Calculated properties

Calculations on thermal ALD of NiSi on Ni/Si-terminated NiSi(111) from Ni(iPr-amd)2, then SiCl4, then H2 (doses: 10 Pa for 2 s then 100 Pa for 10 s then 100 Pa for 10 s, with 5 s purges, iPr-amd: N,N'-diisopropylacetamidinate) with a mean-field microkinetic model on optB88-vdW//rev-vdW-DF2 (worse than guessing on published processes) (remark: this model missed its lab check; growth from the precursor alone may be false; the precursor already loosens a ligand as it lands; the model has no sink for the precursor's carbon, so any that stays limits growth; no growth of NiSi, with solid C favoured; that may be false, as this functional puts deposition too far uphill) yield a net Ni loading per cycle at T = 200 °C of 0.00 atoms/nm² and a net Si loading per cycle at T = 200 °C of 0.00 atoms/nm².